Calculated properties

LAK on r2SCAN geometries predicts that ZnO:Mo (P63mc, [Mo] = 2.6×10²¹ cm⁻³, 6.25% of Zn sites) (periodic charge-neutral dopants, lattice of the undoped crystal from r2SCAN, site point group m, no spin-orbit coupling) (remark: not checked against measurements; another form is close in energy, and other methods may prefer it) has a proportion of the CBM wavefunction residing on Mo of 13 % and an energy of the minority-spin conduction band edge relative to the majority-spin edge of 0.118 eV.